Simulation summary

Q: What does transition-state theory on r2SCAN+rVV10 give for the reaction B-N + H2O → B-OH + H-N of one molecule with one B-N bond in amorphous SiBCN with 8% H (modelled as Si28B24N54C8H10) (at one 1.45 Å bond picked for a low transition state, with the attacked B bonded to 3 N, and the leaving N to 1 H and 2 B at angles of 104° and 118° to the bond) (remark: not checked against measurements; the glass is a bond-switching model; other bonds change too; includes the molecule's move from another atom, where it may react more easily; the attacked bond doesn't fully break; no tunnelling or back reaction)?
A: The log10 of the prefactor in s⁻¹ (including the zero-point term, 25 °C) is 15.3, the log10 of the prefactor in s⁻¹ (including the zero-point term, 400 °C) is 14.3 and the log10 of the prefactor in s⁻¹ (including the zero-point term, 900 °C) is 14.1.

Task: estimate the r2SCAN with semicore states result for a Zn atom (bonded to 4 O at 1.91 to 1.99 Å) in In-Ga-Zn oxide (amorphous, 2:1:2 metal atomic ratio) (defect-free, quenched sample 2) (remark: such values missed their lab check; a learned potential made the glass).
Answer: quadrupole coupling C_Q of ⁶⁷Zn -16.3 MHz